Simulation summary

Formula & Space group & Case & Functional & Result \\
\hline
tetragonal rutile stannic oxide & - & +3% biaxial strain in the (100) plane, other dimensions held & LDA & strain energy E$_s$ 29.45 meV per atom; mean in-plane normal stress in the tension-positive convention 11.94 GPa \\
tetragonal magnesium cadmium zinc sulfide (MgCdZn$_2$S$_4$) & I-42m, #121 & +0.75% uniaxial strain along [110] & PBEsol & strain energy E$_s$ 0.262 meV per atom; uniaxial stress (tension positive) 0.525 GPa \\
CaScZn4 & Pmmm & +2% biaxial strain in the (001) plane, other dimensions held & PET-MAD-S 1.6 (machine-learned potential) & strain energy E$_s$ 6.385 meV per atom; mean in-plane normal stress in the tension-positive convention 2.625 GPa \\
tetragonal Ti-W-Cu compound TiWCu & P4/nmm, #129 & +3.6% biaxial strain in the (110) plane & PET-MAD-S 1.6 (machine-learned potential) & strain energy E$_s$ 35.29 meV per atom; mean in-plane normal stress in the tension-positive convention 10.22 GPa \\
SnGe4C & I-4m2 & +0.75% biaxial strain in the (001) plane & r2SCAN & strain energy E$_s$ 0.890 meV per atom; mean in-plane normal stress in the tension-positive convention 1.008 GPa \\
fcc iridium & Fm-3m, #225 & -2.25% uniaxial strain along [111] & PET-OMAD-S (machine-learned potential) & strain energy E$_s$ 16.48 meV per atom; uniaxial stress (tension positive) -16.77 GPa \\
β-Al2TiO5 & Cmcm & +1.2% uniaxial strain along [010] & MACE-MPA-0 (machine-learned potential) & strain energy E$_s$ 1.285 meV per atom; uniaxial stress (tension positive) 3.269 GPa \\
tetragonal B$_2$PAs & P-4m2, #115 & +1.5% biaxial strain in the (100) plane, other dimensions held & r2SCAN & strain energy E$_s$ 7.200 meV per atom; mean in-plane normal stress in the tension-positive convention 5.895 GPa \\